Relaxed structures from a DFT study of the reaction Zn(C2H5)2(g) → ZnC2H5* + C2H5* (dissociative adsorption; ZnC2H5 goes to the As atom and C2H5 to the In atom) at a threefold atom at the trench's edge and the dimer atom that it bears (bare In and bare As) on clean InAs(001)-β2(2×4)

They can include metastable forms and reference structures, such as a clean host or a free molecule. Learned potentials proposed many of the starting structures, and made any amorphous part.

A slab (As56C4H34In44Zn), relaxed in r2SCAN+rVV10 with the first 56 atoms held:
139
Lattice="17.2042 0 0 0 17.2042 0 0 0 27.5" pbc="T T F"
H 0.987 0 6
H 3.314 0 6
H 7.615 0 6
H 9.589 0 6
H 11.916 0 6
H 16.217 0 6
H 3.314 4.301 6
H 5.288 4.301 6
H 7.615 4.301 6
H 11.916 4.301 6
H 13.89 4.301 6
H 16.217 4.301 6
H 0.987 8.602 6
H 3.314 8.602 6
H 7.615 8.602 6
H 9.589 8.602 6
H 11.916 8.602 6
H 16.217 8.602 6
H 3.314 12.903 6
H 5.288 12.903 6
H 7.615 12.903 6
H 11.916 12.903 6
H 13.89 12.903 6
H 16.217 12.903 6
As 2.15 0 6.994
As 6.452 0 6.994
As 10.753 0 6.994
As 15.054 0 6.994
As 2.15 4.301 6.994
As 6.452 4.301 6.994
As 10.753 4.301 6.994
As 15.054 4.301 6.994
As 2.15 8.602 6.994
As 6.452 8.602 6.994
As 10.753 8.602 6.994
As 15.054 8.602 6.994
As 2.15 12.903 6.994
As 6.452 12.903 6.994
As 10.753 12.903 6.994
As 15.054 12.903 6.994
In 2.15 2.15 8.514
In 6.452 2.15 8.514
In 10.753 2.15 8.514
In 15.054 2.15 8.514
In 2.15 6.452 8.514
In 6.452 6.452 8.514
In 10.753 6.452 8.514
In 15.054 6.452 8.514
In 2.15 10.753 8.514
In 6.452 10.753 8.514
In 10.753 10.753 8.514
In 15.054 10.753 8.514
In 2.15 15.054 8.514
In 6.452 15.054 8.514
In 10.753 15.054 8.514
In 15.054 15.054 8.514
As 12.895 2.095 9.969
As 4.325 2.179 10.028
As 0.049 2.25 9.964
As 8.621 2.251 10.019
As 8.62 6.348 10.021
As 4.325 6.419 10.031
As 12.896 10.711 9.968
As 4.325 10.776 10.027
As 0.049 10.85 9.966
As 8.621 10.857 10.021
As 4.326 15.022 10.029
As 8.622 14.959 10.027
As 17.19 6.432 10.133
As 12.974 6.456 10.142
As 12.966 15.043 10.128
As 17.195 15.013 10.12
In 8.706 0.007 11.376
In 8.7 8.602 11.359
In 4.391 -0.002 11.462
In 16.992 0.112 11.464
In 4.382 8.599 11.466
In 16.971 8.737 11.5
In 13.302 0.056 11.565
In 13.118 4.179 11.578
In 4.441 4.298 11.64
In 13.332 8.689 11.575
In 13.155 12.786 11.592
In 4.438 12.897 11.634
In 17.194 4.241 11.68
In 8.663 4.297 11.699
In 17.144 12.834 11.691
In 8.676 12.905 11.703
As 2.099 0.001 12.836
As 10.941 0.009 12.824
As 2.094 8.609 12.849
As 6.57 8.596 12.85
As 10.95 8.611 12.798
As 6.57 17.202 12.857
As 15.178 0.866 13.246
As 15.14 3.358 13.161
As 2.262 4.298 13.222
As 10.859 4.286 13.202
As 15.12 12.06 13.241
As 2.255 12.895 13.204
As 10.882 12.895 13.218
As 6.537 4.287 13.335
As 15.166 9.565 13.274
As 6.537 12.895 13.326
H 14.002 6.599 13.941
In 2.893 1.976 14.338
In 2.889 6.622 14.336
In 10.251 6.613 14.314
In 2.904 10.589 14.34
In 10.201 10.586 14.327
In 2.896 15.211 14.318
In 10.194 15.21 14.319
In 10.299 1.98 14.431
H 16.315 5.854 14.611
In 6.569 6.684 14.649
In 6.562 1.892 14.675
In 6.564 10.501 14.656
In 6.551 15.287 14.654
H 12.638 2.131 14.893
C 14.198 6.254 14.967
Zn 13.629 4.386 15.141
H 15.999 7.482 15.221
C 15.686 6.435 15.295
H 13.595 6.903 15.615
C 12.771 2.735 15.811
H 11.79 3.037 16.211
As 8.671 7.338 16.239
As 4.475 7.354 16.243
As 4.453 15.954 16.241
As 4.454 1.233 16.253
As 8.632 1.223 16.278
H 15.923 6.095 16.306
As 4.474 9.837 16.251
As 8.656 9.822 16.255
As 8.641 15.943 16.255
H 14.503 1.597 16.452
C 13.532 1.908 16.844
H 12.994 1.001 17.137
H 13.709 2.485 17.753

A slab (As56C4H34In44Zn), relaxed in r2SCAN+rVV10 with the first 56 atoms held:
139
Lattice="17.2042 0 0 0 17.2042 0 0 0 27.5" pbc="T T F"
H 0.987 0 6
H 3.314 0 6
H 7.615 0 6
H 9.589 0 6
H 11.916 0 6
H 16.217 0 6
H 3.314 4.301 6
H 5.288 4.301 6
H 7.615 4.301 6
H 11.916 4.301 6
H 13.89 4.301 6
H 16.217 4.301 6
H 0.987 8.602 6
H 3.314 8.602 6
H 7.615 8.602 6
H 9.589 8.602 6
H 11.916 8.602 6
H 16.217 8.602 6
H 3.314 12.903 6
H 5.288 12.903 6
H 7.615 12.903 6
H 11.916 12.903 6
H 13.89 12.903 6
H 16.217 12.903 6
As 2.15 0 6.994
As 6.452 0 6.994
As 10.753 0 6.994
As 15.054 0 6.994
As 2.15 4.301 6.994
As 6.452 4.301 6.994
As 10.753 4.301 6.994
As 15.054 4.301 6.994
As 2.15 8.602 6.994
As 6.452 8.602 6.994
As 10.753 8.602 6.994
As 15.054 8.602 6.994
As 2.15 12.903 6.994
As 6.452 12.903 6.994
As 10.753 12.903 6.994
As 15.054 12.903 6.994
In 2.15 2.15 8.514
In 6.452 2.15 8.514
In 10.753 2.15 8.514
In 15.054 2.15 8.514
In 2.15 6.452 8.514
In 6.452 6.452 8.514
In 10.753 6.452 8.514
In 15.054 6.452 8.514
In 2.15 10.753 8.514
In 6.452 10.753 8.514
In 10.753 10.753 8.514
In 15.054 10.753 8.514
In 2.15 15.054 8.514
In 6.452 15.054 8.514
In 10.753 15.054 8.514
In 15.054 15.054 8.514
As 12.895 2.09 9.966
As 0.049 2.249 9.967
As 4.325 2.18 10.027
As 8.621 2.255 10.02
As 4.325 6.42 10.03
As 8.62 6.353 10.021
As 12.896 10.705 9.97
As 0.049 10.85 9.966
As 4.326 10.778 10.027
As 8.621 10.857 10.022
As 4.326 15.023 10.029
As 8.623 14.958 10.027
As 17.189 6.428 10.136
As 12.974 6.456 10.144
As 12.964 15.04 10.125
As 17.197 15.014 10.117
In 8.705 0.007 11.371
In 8.702 8.604 11.364
In 4.388 0 11.461
In 16.991 0.109 11.465
In 4.383 8.6 11.465
In 16.965 8.737 11.5
In 13.308 0.052 11.559
In 13.127 4.173 11.574
In 4.439 4.299 11.639
In 13.336 8.687 11.584
In 13.155 12.784 11.589
In 4.438 12.899 11.633
In 17.18 4.237 11.688
In 8.668 4.304 11.699
In 17.145 12.837 11.687
In 8.676 12.904 11.704
As 2.1 0.003 12.838
As 10.946 0.013 12.819
As 2.093 8.611 12.842
As 10.951 8.609 12.807
As 6.569 -0.001 12.852
As 6.569 8.597 12.852
As 15.127 3.332 13.166
As 2.26 4.296 13.22
As 10.871 4.297 13.203
As 15.122 12.072 13.237
As 2.255 12.899 13.202
As 10.882 12.895 13.219
As 15.176 0.846 13.251
As 6.537 4.294 13.332
As 15.168 9.578 13.278
As 6.538 12.897 13.326
H 14.487 6.501 13.613
In 2.899 1.977 14.338
In 2.876 6.624 14.334
In 10.235 6.613 14.323
In 2.897 10.591 14.336
In 10.197 10.588 14.332
In 2.899 15.213 14.317
In 10.199 15.216 14.316
In 10.262 1.996 14.386
In 6.564 1.898 14.665
H 16.607 5.655 14.725
C 14.526 6.33 14.699
In 6.556 6.688 14.656
In 6.558 10.503 14.658
In 6.557 15.291 14.652
H 16.431 7.401 14.949
Zn 13.774 4.565 15.129
H 13.932 7.135 15.146
C 15.98 6.429 15.183
H 12.479 2.408 15.378
C 12.873 3.131 16.121
As 8.659 7.339 16.248
As 4.46 7.358 16.244
As 4.465 9.841 16.25
As 4.46 15.953 16.239
As 4.465 1.232 16.251
As 8.645 1.234 16.266
H 16.055 6.292 16.265
As 8.649 9.825 16.259
As 8.648 15.954 16.251
H 10.986 4.146 16.594
H 13.635 2.553 16.658
C 11.792 3.598 17.096
H 11.321 2.775 17.644
H 12.211 4.28 17.839
